Computed values

Ca2Y3S6 (space group C2/m, No. 12), neutral Xe interstitial defect, simulation box of 33 atoms by SG4 → DOS near EF (about ±0.4 eV) 0.228 states/eV per atom
Pd8AuIn2 (space group C2/m), (001) surface, 18.1 Å film by r²SCAN → DOS near EF (about ±0.2 eV) 0.527 states/eV per atom
Pd5Ni4 (space group Immm, No. 71) by WC → DOS near EF (about ±0.4 eV) 1.460 states/eV per atom, spin polarization P close to the Fermi level -56.11 %, highest spin magnetic moment among all atomic sites 0.835 Bohr magnetons
β-indium monoselenide, Ta atom occupying a Se lattice site, 1 out of 16 by r²SCAN+rVV10 → ΔE_sub 5.4 eV
CsRbTe3 (space group Cmc21), (110) surface, 6.8 Å film by PBEsol → ionization energy 4.0 eV
ScZr2Zn5 (space group I4/mmm) by BEEF-vdW → DOS near EF (about ±0.2 eV) 0.507 states/eV per atom
TaIr (space group Pmma), Mo substituting for Ir (site 2 of 2), 1 in 12 by r²SCAN → lattice constant a 13.83 angstrom, cell length b 2.917 angstrom, length of lattice vector c 4.787 angstrom, change in average atomic volume 0.849 %
MnIr7 (space group I4/mmm) by PBEsol → DOS near EF (about ±0.4 eV) 0.949 states/eV per atom, highest spin magnetic moment among all atomic sites 2.754 Bohr magnetons
Sc2Ag3 (space group I4/mmm, No. 139) by PET-OMat-S (machine-learned potential) → lowest zone-center optical phonon frequency (negative if imaginary) 85.58 1/cm
ordered SnSi2.5Ge0.5C3 (space group R3m, No. 160), B atom occupying a C lattice site (site 6 of 6), B doping level: 16.7% by r²SCAN → lattice constant a 3.334 angstrom, length of lattice vector c 59.30 angstrom, doped-site bond distance d_avg, averaged over the 4 nearest neighbours 2.037 angstrom, change in average atomic volume 3.481 %
(101)-oriented Nb5AlSn2 surface (space group I4/mcm, No. 140), 4.6 Å thick layer by HSE06 (remark: doubtful: it includes the strain energy of another functional's geometry) → γ_surf 1.9 J/m²
Cs2ThCl6 (space group Fm-3m), K substituting for Cs, 1 in 8 by HSE06 → calculated largest energy gap near the Fermi level 6.486 eV, calculated energy gap between occupied and unoccupied states 6.486 eV
In3Se4 (space group R-3m), Sr substituting for In (3-fold site), 1 in 12 by HSE06+D3(BJ) (remark: doubtful) → ΔE_sub -2.5 eV
ZrCoBi (space group F-43m) by vdW-DF3-opt2 → average volume per atom 20 Å³ per atom
Ag2ZnIn2S5 (space group Cm, No. 8) by optPBE-vdW (remark: doubtful: the gap is so narrow that the bands may be inverted) → electron effective mass m* 0.09 m₀
(100)-oriented BaAlSiF surface (space group P4/nmm, No. 129), 12.6 Å thick layer by HSE12+SOC (remark: doubtful: it includes the strain energy of another functional's geometry) → γ_surf 0.7 J/m²
HfCrSi (space group Pnma, No. 62), Y atom occupying a Hf lattice site, 1 out of 8 by MS1 → DOS near EF (about ±0.4 eV) 0.449 states/eV per atom
(100)-oriented KMoPO5Cl surface (space group P4/nmm, No. 129), 9.7 Å thick layer by r²SCAN+rVV10 → total magnetic moment per atom 0.1 μ_B/atom
(100)-oriented ordered Hg0.5Zn0.5Se surface (space group Pna21, No. 33), 3.6 Å thick layer by HSE06 → ionization energy 6.0 eV
potassium niobium oxide (space group Fd-3m, No. 227), Cs atom occupying a K lattice site, 1 out of 8 by GW (G₀W₀@HSE06) → calculated largest energy gap near the Fermi level 4.523 eV, calculated energy gap between occupied and unoccupied states 4.523 eV
FeIn2O4 (space group I41/amd), neutral Fe-on-In antisite, 28-atom cell by r²SCAN (remark: doubtful) → DOS near EF (about ±0.4 eV) 0.250 states/eV per atom
Pt9Sn2Bi (space group P4/mmm, No. 123), neutral antisite Sn on the Pt sublattice (site 3 of 4), simulation box of 24 atoms by optB88-vdW → DOS near EF (about ±0.4 eV) 0.634 states/eV per atom
rhombohedral perovskite LaCuO3, As atom occupying a Cu lattice site, As doping level: 25% by HSE06 → DOS near EF (about ±0.4 eV) 0.182 states/eV per atom
Mg2Sc3Pt3 (space group P63/mcm), Ir substituting for Pt, 1 in 12 by LDA (remark: doubtful: it includes the strain energy of another functional's geometry) → ΔE_sub 0.8 eV